DFT results

When V_O with NH added, near the amorphous HfO₂/amorphous InGa₃Zn₂O₈ interface (0.7 Å into the a-InGa₃Zn₂O₈ from interface 1) is calculated with DFT (r2SCAN) (remark: one site in one model; a metastable level in HSE06; the glass itself may hold the carrier; the passivant doesn't stay bonded at the defect; includes a wider rearrangement of the stack; the same calculation in HSE06 missed its lab check), the transition level above valence band of amorphous InGa3Zn2O8 (+4/+3) is 1.31 eV, the transition level above valence band of amorphous InGa3Zn2O8 (+3/+2) is 1.50 eV and the transition level above valence band of amorphous InGa3Zn2O8 (+2/+1) is 1.49 eV.
When oxygen vacancy near the a-Al₂O₃/a-InGa₃Zn₂O₈ interface (z = 1.2 Å into a-Al₂O₃ (z = 0 at interface 1), bonding neighbors: 2 Al, 1 Ga) is calculated with HISS (remark: one site in one model; a nearby site is lower; a lower state of another sort isn't counted; includes a wider rearrangement of the stack; not converged with the cell's size; a lower structure may be missing; the same calculation in HSE06 missed its lab check), the transition level above valence band of amorphous InGa3Zn2O8 (+2/0) is 3.73 eV.